Computed values

We ran B2GP-PLYP-D3(BJ)//ωB97X-D3(BJ) on dissociative electron attachment to gas-phase BF(NH2)2 yielding F⁻ and B(NH2)2 (remark: not checked against measurements) and found that its thermodynamic threshold (T = 0 K) is 3.81 eV.